{"compound": "eta-Mn3N2", "space_group": "I4/mmm", "system": "dilute O solute on N's site", "method": "r²SCAN", "enthalpy of dissolution per solute atom at saturation [eV]": 0.42, "volume change ΔV [Å³ per solute atom]": 2.0}
{"compound": "B27 titanium monosilicide", "system": "dilute-limit Ba incorporation", "method": "r²SCAN", "remark": "it replaces Ti", "enthalpy of dissolution per solute atom at saturation [eV]": 6.20, "volume change ΔV [Å³ per solute atom]": 25.9}
{"compound": "Y5Ge3", "space_group": "P63/mcm", "system": "dilute-limit Ca incorporation", "method": "r²SCAN", "remark": "it replaces Y", "enthalpy of dissolution per solute atom at saturation [eV]": 0.10, "volume change ΔV [Å³ per solute atom]": 2.0}
{"compound": "MnB4", "space_group": "Pnnm", "system": "dilute Te solute", "method": "r²SCAN", "remark": "it replaces B", "enthalpy of dissolution per solute atom at saturation [eV]": 8.95, "volume change ΔV [Å³ per solute atom]": 15.2}
{"compound": "SrNi2P2", "space_group": "I4/mmm", "system": "dilute Cu solute", "method": "r²SCAN", "remark": "it replaces Ni", "enthalpy of dissolution per solute atom at saturation [eV]": 0.31, "volume change ΔV [Å³ per solute atom]": 1.8}
{"compound": "SrCo2Al9", "space_group": "P6/mmm", "system": "dilute-limit Bi incorporation", "method": "r²SCAN", "remark": "it replaces Al", "enthalpy of dissolution per solute atom at saturation [eV]": 1.48, "volume change ΔV [Å³ per solute atom]": 10.1}
{"compound": "Ru4Al3B2", "space_group": "P4/mmm", "system": "dilute O dopant on a B site", "method": "r²SCAN", "enthalpy of dissolution per solute atom at saturation [eV]": 4.81, "volume change ΔV [Å³ per solute atom]": 5.3}
{"compound": "B31 nickel monosilicide", "system": "dilute-limit Ca incorporation", "method": "r²SCAN", "remark": "it replaces Si", "enthalpy of dissolution per solute atom at saturation [eV]": 2.67, "volume change ΔV [Å³ per solute atom]": 11.4}
{"compound": "Heusler Co2MnSi", "space_group": "Fm-3m", "system": "dilute Pt solute", "method": "r²SCAN", "remark": "it replaces Co", "enthalpy of dissolution per solute atom at saturation [eV]": 0.38, "volume change ΔV [Å³ per solute atom]": 8.3, "impurity magnetic moment [μ_B]": 0.2}
{"compound": "L12 Mn3Ir", "space_group": "Pm-3m", "system": "dilute-limit Sn incorporation", "method": "r²SCAN", "remark": "it replaces Ir", "enthalpy of dissolution per solute atom at saturation [eV]": 0.42, "volume change ΔV [Å³ per solute atom]": 7.9}
{"compound": "Pt2Sn3", "space_group": "P63/mmc", "system": "dilute Cu solute", "method": "r²SCAN", "remark": "it replaces Pt", "enthalpy of dissolution per solute atom at saturation [eV]": 0.22, "volume change ΔV [Å³ per solute atom]": -2.5}
{"compound": "Y3NiIr2In3", "space_group": "P-62m", "system": "dilute-limit Ca incorporation", "method": "r²SCAN", "remark": "it replaces Y", "enthalpy of dissolution per solute atom at saturation [eV]": 0.50, "volume change ΔV [Å³ per solute atom]": 1.0}
{"compound": "B2 ScAl", "space_group": "Pm-3m", "system": "dilute-limit Mn incorporation", "method": "r²SCAN", "remark": "it replaces Al", "enthalpy of dissolution per solute atom at saturation [eV]": 0.30, "volume change ΔV [Å³ per solute atom]": 2.3, "impurity magnetic moment [μ_B]": 3.9}
{"compound": "CuAu-I-type platinum manganese", "system": "dilute-limit Ni incorporation", "method": "r²SCAN", "remark": "it replaces Pt", "enthalpy of dissolution per solute atom at saturation [eV]": -0.15, "volume change ΔV [Å³ per solute atom]": -4.6}
{"compound": "NbRuP", "space_group": "Pnma", "system": "dilute Sn solute", "method": "r²SCAN", "remark": "it replaces P", "enthalpy of dissolution per solute atom at saturation [eV]": 1.64, "volume change ΔV [Å³ per solute atom]": 11.8}
{"compound": "Cr23C6-type Co23B6", "system": "dilute Ti dopant on a Co site", "method": "r²SCAN", "enthalpy of dissolution per solute atom at saturation [eV]": 0.17, "volume change ΔV [Å³ per solute atom]": 2.1, "impurity magnetic moment [μ_B]": -0.4}